Simulation summary

| formula | case | method | remark | shortest bond from adsorbate O to surface Si [Å] |
|---|---|---|---|---|
| EtCOOH adsorbed on bare CoSi2(111), ending in a Si-Co-Si trilayer | molecular adsorbate, areal density 0.91 nm⁻² | vdW-DF2 | at best metastable, as a reacted form is lower in r2SCAN+rVV10 | 1.94 |